Simulation summary

| Compound | Space group | Case | Method | Energy of a vacancy of O in a face [eV] |
|---|---|---|---|---|
| Ba3 O13 V4 | #15 | - | r2SCAN meta-GGA | 4.35 |
| Ce3 Ge1 O8 | #121 | - | r2SCAN meta-GGA | 2.18 |
| O6 Sc3 V1 | #148 | - | r2SCAN+U | 5.49 |
| Ba3SiO5 (tribarium silicate) | #140 | element: O, face: (1 0 0) | r2SCAN meta-GGA | 5.97 |
| ordered BaZr0.75Ti0.25O3 | #107 | - | r2SCAN meta-GGA | 5.62 |
| Mg1 Mn1 O3 | #148 | - | r2SCAN meta-GGA | 3.30 |
| LuWO4 | P2/c | - | r2SCAN+U | 5.10 |
| gamma-Fe2WO6 | - | element: O, u: Fe 3.5 | r2SCAN+U with 3.5 eV on Fe | 2.26 |
| SrGaTaO5 | C2/c | - | r2SCAN meta-GGA | 3.67 |
| ZnNi9O10 | P-1 | - | r2SCAN+U | 4.74 |
| double perovskite Ca2FeWO6 | - | - | r2SCAN+U | 4.79 |
| α-manganese(II) molybdate | - | element: O | r2SCAN+U | 4.48 |